Calculated properties

According to DFT (PBEsol), the B$_{i}^{0}$ defect in Au$_5$GeIn (P4/mmm, No. 123) (28 atoms per supercell, pure elements as reference) has a formation energy of 1.7 eV. According to r2SCAN meta-GGA, the Al$_{Cu}^{0}$ defect in Al$_4$CuTi (I4/mmm, No. 139) (24 atoms per supercell, pure elements as reference) has a formation energy of -0.7 eV. According to WC, the Ca$_{Ba}^{0}$ defect in BaCa$_3$Pd (I4mm, No. 107) (25 atoms per supercell, pure elements as reference) has a formation energy of -0.1 eV. At the SevenNet-l3i5 (machine-learned potential) level, the Cl$_{i}^{0}$ defect in vacancy-ordered double perovskite Cl$_6$Rb$_2$Zr (Fm-3m, No. 225) (36 atoms per supercell, pure elements as reference) shows a formation energy of 0.3 eV. At the HSE06 hybrid DFT level, the V$_{Zr}^{0}$ defect (site 2 of 2) in Co$_4$HfZr$_3$ (Pmmm, No. 47) (32 atoms per supercell, pure elements as reference) (remark: doubtful: it includes the strain energy of another functional's geometry) shows a formation energy of -0.2 eV. According to HSE06 hybrid DFT, the Ta$_{Ti}^{0}$ defect (site 2 of 3) in Al$_2$N$_2$TaTi$_3$ (P3m1, No. 156) (32 atoms per supercell, pure elements as reference) (remark: doubtful: it includes the strain energy of another functional's geometry) has a formation energy of 0.8 eV. According to vdW-DF-cx, the Cd$_{Zn}^{0}$ defect (site 1 of 2) in CdSe$_2$Zn (R3m, No. 160) (32 atoms per supercell, pure elements as reference) (remark: doubtful: it includes the strain energy of another functional's geometry) has a formation energy of 0.1 eV. According to DFT (PBEsol), a neutral Bi interstitial in Mg2BiN (R-3m) (28-atom cell, from the pure elements) has a formation energy of 5.3 eV. According to r2SCAN meta-GGA, the N$_{i}^{0}$ defect in Ag$_2$La$_5$Sb (I4/mcm, No. 140) (32 atoms per supercell, pure elements as reference) has a formation energy of -2.9 eV. At the DFT (PBEsol) level, the V$_{Cd}^{0}$ defect (site 1 of 4) in Cd$_8$STe$_7$ (Amm2, No. 38) (32 atoms per supercell, pure elements as reference) (remark: doubtful) shows a formation energy of 2.4 eV. According to r2SCAN meta-GGA, a neutral Bi vacancy in Pt2BiSb (P-6m2) (32-atom cell, from the pure elements) has a formation energy of 1.8 eV. At the HSE06 hybrid DFT level, a neutral P vacancy (site 3 of 4) in Al7P4As2Sb (R3m) (56-atom cell, from the pure elements) (remark: doubtful: it includes the strain energy of another functional's geometry) shows a formation energy of 4.4 eV. At the r2SCAN meta-GGA level, the Vac$_{V}^{0}$ defect (site 1 of 2) in RhSi$_2$V$_5$ (P-4m2, No. 115) (32 atoms per supercell, pure elements as reference) shows a formation energy of 2.4 eV. According to r2SCAN meta-GGA, the V$_{Cu}^{0}$ defect (site 1 of 2) in Cu$_4$Pt$_3$ (R3, No. 146) (28-atom simulation cell, Pt-rich chemical potentials) has a formation energy of 1.1 eV. According to r²SCAN+SOC, the Co$_{Nb}^{0}$ defect in CoNb$_3$ (Pm-3n, No. 223) (32-atom simulation cell, Nb-rich chemical potentials) has a formation energy of 0.9 eV. At the MACE-MPA-0 (machine-learned potential) level, the V$_{N}^{0}$ defect (site 4 of 4) in AlN$_8$Sc$_7$ (Pmmm, No. 47) (32 atoms per supercell, pure elements as reference) shows a formation energy of 3.1 eV. According to PET-MAD-S 1.6 (machine-learned potential), the V$_{Mo}^{0}$ defect in C$_5$MoNbW$_3$ (P3m1, No. 156) (40 atoms per supercell, pure elements as reference) has a formation energy of 5.7 eV. At the r2SCAN meta-GGA level, the H$_{i}^{0}$ defect in Au$_3$Pd (Pmm2, No. 25) (32-atom simulation cell, Pd-rich chemical potentials) shows a formation energy of 0.2 eV. According to HSE06 hybrid DFT, the V$_{Al}^{0}$ defect (site 1 of 5) in Al$_9$CoMo$_2$ (P1, No. 1) (36 atoms per supercell, pure elements as reference) (remark: doubtful: it includes the strain energy of another functional's geometry) has a formation energy of 1.3 eV. At the r2SCAN meta-GGA level, the Ag$_{Al}^{0}$ defect (site 1 of 3) in AgAl$_6$ (R-3m, No. 166) (28-atom simulation cell, Ag-rich chemical potentials) (remark: doubtful) shows a formation energy of 0.3 eV. At the HSE06 hybrid DFT level, the V$_{Pt}^{0}$ defect (next to 5 Pt and 5 Ti) in Pt$_5$Ti$_3$ (P4/mmm, No. 123) (32-atom simulation cell, Pt-rich chemical potentials) (remark: doubtful: it includes the strain energy of another functional's geometry) shows a formation energy of 2.2 eV. At the PET-OMAD-S (machine-learned potential) level, the V$_{Pt}^{0}$ defect (4-fold site) in Al$_4$IrPt$_3$Sr$_2$ (P-4m2, No. 115) (30 atoms per supercell, pure elements as reference) shows a formation energy of 2.6 eV. At the DFT-LDA level, the V$_{Ta}^{0}$ defect in Fe$_3$SnTa$_2$ (P6$_3$/mmc, No. 194) (36 atoms per supercell, pure elements as reference) (remark: doubtful: it includes the strain energy of another functional's geometry) shows a formation energy of 3.0 eV. According to r²SCAN+rVV10, the V$_{S}^{0}$ defect (next to 2 Pd and 1 S) in PdPtS$_4$ (P2$_1$/c, No. 14) (24 atoms per supercell, pure elements as reference) has a formation energy of 2.3 eV. According to r2SCAN meta-GGA, the V$_{Cu}^{0}$ defect in Ag$_2$AlCu (P2/m, No. 10) (32 atoms per supercell, pure elements as reference) has a formation energy of 0.6 eV. According to PET-OMat-S (machine-learned potential), the H$_{i}^{0}$ defect in Mg$_6$Y$_2$Zr (P6/mmm, No. 191) (27 atoms per supercell, pure elements as reference) has a formation energy of -0.6 eV. At the r²SCAN-L level, the V$_{Pd}^{0}$ defect in MgPd$_2$Zr (P4/mmm, No. 123) (32 atoms per supercell, pure elements as reference) (remark: doubtful: it includes the strain energy of another functional's geometry) shows a formation energy of 1.8 eV. At the BLYP level, the V$_{Sn}^{0}$ defect in MoSnTi (I4/mmm, No. 139) (30 atoms per supercell, pure elements as reference) (remark: doubtful: it includes the strain energy of another functional's geometry) shows a formation energy of 0.5 eV. According to r²SCAN+rVV10, a neutral Te interstitial in Cd2Zn2Se3Te (Pm) (32-atom cell, from the pure elements) has a formation energy of 2.0 eV. At the MACE-MPA-0 (machine-learned potential) level, the Pt$_{i}^{0}$ defect in Ge$_4$Pt$_3$RuSr$_2$ (P-4m2, No. 115) (30 atoms per supercell, pure elements as reference) (remark: doubtful) shows a formation energy of 1.3 eV. At the r²SCAN+D3(BJ)-ATM level, the S$_{Se}^{0}$ defect (site 1 of 2) in Cd$_4$SSe$_3$ (Amm2, No. 38) (32 atoms per supercell, pure elements as reference) (remark: doubtful: it includes the strain energy of another functional's geometry) shows a formation energy of -0.2 eV. At the r2SCAN meta-GGA level, the V$_{Se}^{0}$ defect (next to 1 Be) in BeCdHg$_6$Se$_8$ (P-42m, No. 111) (32 atoms per supercell, pure elements as reference) (remark: doubtful: it includes the strain energy of another functional's geometry) shows a formation energy of 1.4 eV.